When Rb4NaAgLi2Te4 (space group I-42m) is calculated with PBEsol, the B0 is 20 GPa. When orthorhombic TiTa5NiPt (space group No. 25) is calculated with BEEF-vdW, the near-Fermi-level density of states (DOS, window half-width ≈ 0.2 eV) is 0.665 states/eV per atom. When orthorhombic Sr2TaNO3 (space group No. 71) (+3% biaxial strain in the (001) plane, other dimensions held) is calculated with PBEsol (remark: doubtful: two programs disagree under PBEsol), the strain energy is 26.49 meV/atom. We ran LDA on CrAlF6 (space group P4/mmm) (P4/mmm order with 33% unlike pairs) and found that its maximum local spin moment is 2.654 μ_B.